Computed values

r2SCAN run on Si3Ge in the P-4m2 structure with 2.08% substitution of Ge by Al (2.5×10²⁰ cm⁻³), neutral dopants periodically arranged in the ordered alloy, cell fixed to the undoped r2SCAN one, site point group -42m (remark: not checked against measurements) finished: average bond length around Al = 2.417 angstrom, shift of Al away from its nominal lattice site = 0.00 angstrom, mean undoped-host bond length at the substitution site = 2.396 angstrom
transition-state theory on optB88-vdW//r2SCAN+rVV10 run on NH2/NH-terminated amorphous Si3N4 (4.3 NH2/nm², 4.3 NH/nm²), reaction N-H* + HfCpCl3 → N-Hf(C5H5)Cl2* + HCl (HfCpCl3 = trichloro(cyclopentadienyl)hafnium), at a gas pressure of 10 Pa, in a 1.16 nm² simulation cell (remark: r2SCAN+rVV10 missed its lab check on sticking probabilities; its edge-sharing tetrahedra may be unusually reactive; one patch of a glass that a learned potential made; the adsorbed by-product has given its proton to another atom; the slab has a lower form) finished: log10 of the net turnover frequency in s⁻¹ at 150 °C, neglecting competing reactions = 3.2, log10 of the net turnover frequency in s⁻¹ at 250 °C, neglecting competing reactions = 2.6, log10 of the net turnover frequency in s⁻¹ at 350 °C, neglecting competing reactions = 1.6, log10 of the net turnover frequency in s⁻¹ at 450 °C, neglecting competing reactions = 0.9
HSE06 on r2SCAN geometries run on amorphous InGaZnO4 (cooled at 3 K/ps), O atom (bonded to 1 In, 1 Ga and 1 Zn at 1.80 to 2.06 Å), defect-free, quenched sample 2 (remark: such values missed their lab check; a learned potential made the glass) finished: ¹⁷O quadrupole coupling C_Q (eQV_zz/h) = 4.25 MHz
rev-vdW-DF2 run on α-quartz SiO2(0001) with 9.7 geminal silanols per nm², ordered monolayer of the silanetriol C8H20O3Si (O-H* + R-Si(OH)3 → O-Si(OH)2R* + H2O, R = octyl), 3.25 molecules per nm², 2 per cell (remark: this kind of calculation missed its lab check; the silanes aren't cross-linked) finished: molecular layer thickness, taken as the vertical distance from the uncoated surface's top atom to the layer's top atom, H not counted = 10.6 angstrom
HSE06 (partly with r2SCAN force constants) + T-matrix and Boltzmann transport run on sapphire (alumina), As at the O position, charge -1, defect conc. 1E20 cm-3, w/o free-carrier scattering (remark: the same calculation in r2SCAN missed its lab check on dopants that give free carriers; the defect's scattering is probably a little low) finished: avg. phonon-defect scattering rate (ΔIFC only, f = 2 THz) = 3.0 ns⁻¹, avg. phonon-defect scattering rate (ΔIFC only, f = 3 THz) = 21 ns⁻¹, avg. phonon-defect scattering rate (ΔIFC only, f = 4 THz) = 160 ns⁻¹, avg. phonon-defect scattering rate (ΔIFC only, f = 6 THz) = 270 ns⁻¹, avg. phonon-defect scattering rate (ΔIFC only, f = 8 THz) = 230 ns⁻¹, avg. phonon-defect scattering rate (ΔIFC only, f = 12 THz) = 250 ns⁻¹
ωB97M-V//ωB97X-D3(BJ) run on gaseous MnI(CO)5, name: pentacarbonyliodomanganese finished: proportion of I 5p character in the vertically ionised molecular orbital = 76 %, proportion of Mn 3d character in the vertically ionised molecular orbital = 20 %, rms radius of the orbital vacated by ionization without geometry relaxation = 1.9 angstrom
ωB97X-D3(BJ) run on gaseous Ir(OMe)⁺, quartet, cation of: methoxoiridium finished: distance between Ir and O = 1.819 angstrom
r2SCAN + one-dimensional multiphonon theory with HSE06 coupling run on Si (silicon), substitutional Ge neighboring H at an interstitial site, total magnetic moment 1 μB for q = 0 and 0 μB for q = -1, metastable configuration at q = 0 (remark: one charge is never the lowest (negative U); from an extrapolated curve; other routes probably dominate; such values missed their lab check badly, and real capture can be far faster) finished: σn (direct multiphonon, 300 K, q = 0) = 2.6e-19 cm²
transition-state theory on rev-vdW-DF2//r2SCAN+rVV10 (no better than guessing on published processes) run on Cu2O(100) model of Cu native oxide with 5.6 bridging OH nm⁻² compared with amorphous SiO2 with 4.1 OH nm⁻², initial uptake of MoCl5 after the inhibitor (dimethylamino)trimethylsilane (100 Pa; a full layer wherever it stays), P_prec = 10 Pa (remark: this method missed its lab check on sticking probabilities; first steps on ideal surfaces, not a film's selectivity; one patch of a glass that a learned potential made; the slab has a lower form; this approach missed its lab check on selectivity; uptake on oxidised Cu is rough) finished: log₁₀ of the uptake selectivity ratio, oxidized Cu over SiO2, at 250 °C = -2.1
r2SCAN run on 4H-SiC [P63mc], C on Si's site next to N on C's site, 4H polytype, charge +1, Cs symmetry, atom: the defect's C, with 3 C as neighbours finished: highest single-atom vibrational wavenumber with all other atoms frozen = 829 cm⁻¹, single-atom vibrational frequency along the axis of intermediate stiffness with all other atoms frozen = 823 cm⁻¹, Einstein wavenumber along the softest principal axis (all other atoms fixed) = 648 cm⁻¹
PBEsol + transition-state theory with r2SCAN vibrations run on Al2Ti [Cmmm], Al_Ti-V_Ti pair, axes labelled so that a is shorter than b (remark: the same calculation in r2SCAN missed its lab check on diffusion in compounds) finished: base-10 logarithm of the c-axis defect diffusivity in cm²/s at 300 °C = -26.4
RPBE//rev-vdW-DF2 run on reaction MoCpN* → Mo(Cp)* + N* on Mo(110) finished: activation energy (Ea) relative to the adsorbed reactant state = 0.93 eV